DFT results

## TiNi [No. 187]
revPBE results
electronic DOS in a window of about ±0.2 eV centered on the Fermi energy: 1.361 states/eV per atom
average Fermi velocity: 2.173 10⁵ m/s

## NaLiSc2Te4 [No. 123]
DFT-PBEsol results
formation energy per atom: -1.03 eV atom⁻¹

## Hg2Zn2S3Se [No. 156]
DFT-PBEsol results
formation energy per atom: -0.45 eV atom⁻¹

## ordered VS1.5Se0.5, two-dimensional crystal, using the Mo2S3Se cell parameters
DFT-PBEsol results
⟨d_NN⟩: 2.358 Å
height difference Δz between the highest and lowest atoms: 3.136 Å
average nearest-neighbor distance at the 6-coordinate V site: 2.374 Å

## CdSnSeTe [No. 123]
PET-MAD-S 1.6 (machine-learned potential) results
lowest zone-center optical phonon frequency (negative if imaginary): -66.80 1/cm

## CoAg2Cu [No. 40], +2% uniaxial strain parallel to [010]
EAM (force field) results
strain energy per atom: 1.839 meV/atom
uniaxial stress (tension positive): 1.979 GPa

## cubic PbHfO3 [No. 221], Pmmm prior to relaxation
WC results
remark: doubtful: it includes the strain energy of another functional's geometry
structural energy difference relative to the Pm-3m form: 0.01 meV/atom

## WSSe, two-dimensional crystal
DFT (r2SCAN) results
remark: doubtful
ionisation energy: 5.98 eV

## cubic K3Bi, +2% uniaxial strain parallel to [110]
rev-vdW-DF2 results
remark: without LO-TO splitting
ω_max(Γ): 113 1/cm

## BaCoNiAs2 [No. 119]
PW91 results
calculated band gap: 0.00 eV

## Cs2FCl [R-3m], -1.2% biaxial strain in the (0001) plane
PBE+D3 results
calculated min. direct gap: 4.824 eV

## CuSnO2, two-dimensional crystal, +1.5% in-plane biaxial strain
DFT-PBEsol results
E_vac − E_F: 5.31 eV

## K4ZnSb2 [No. 20]
DFT (r2SCAN) results
calculated band gap: 1.44 eV

## Cu2ZnTiS4 [No. 82]
MACE-MPA-0 (machine-learned potential) results
structural energy difference relative to the I-42m form: 0.94 meV/atom

## Ba2ZrTiO6 [No. 99]
PET-MAD-S 1.6 (machine-learned potential) results
remark: without LO-TO splitting
ω_max(Γ): 741 1/cm

## TaNb3CP3 [R3m]
DFT-PBE results
ρ_calc: 7.793 g/cc
⟨d_NN⟩: 2.416 Å
unit-cell parameter a: 3.358 Å
unit-cell parameter c: 36.97 Å
average nearest-neighbor distance at the 6-coordinate P site: 2.568 Å

## Zr3Al3C5 [P63/mmc], +3% uniaxial strain along [0001]
SevenNet-l3i5 (machine-learned potential) results
strain energy per atom: 8.873 meV/atom
uniaxial stress (tension positive): 7.616 GPa

## Ba2PbZrO6 [No. 123]
DFT-PBE results
remark: doubtful: it includes the strain energy of another functional's geometry
formation energy per atom: -2.48 eV atom⁻¹

## CoCu [Imma]
PET-OMat-S (machine-learned potential) results
shear sound speed (polycrystalline): 2.762 km/s
Debye temperature (elastic): 410.0 K

## HfSi2C3 [No. 156]
DFT (r2SCAN) results
electronic DOS in a window of about ±0.2 eV centered on the Fermi energy: 0.281 states/eV per atom

## BaSrZr2O6 [No. 65]
DFT (LDA) results
remark: doubtful: it includes the strain energy of another functional's geometry
formation energy per atom: -3.65 eV atom⁻¹

## MgAl [No. 10], +0.5% uniaxial strain parallel to [001]
DFT-PBEsol results
unit-cell parameter a: 5.105 Å
b-axis length: 2.979 Å
unit-cell parameter c: 7.725 Å
ρ_calc: 2.204 g/cc
⟨d_NN⟩: 2.898 Å
minimum distance from Mg to its nearest neighbors: 2.923 Å

## Ga3NAs2 [No. 119]
DFT-PBEsol results
average volume per atom: 18.3 Å³ per atom

## ordered In1.5Ga0.5O3 [No. 146], under biaxial strain of -2% in the (0001) plane
DFT-PBEsol results
remark: doubtful
strain energy per atom: 10.88 meV/atom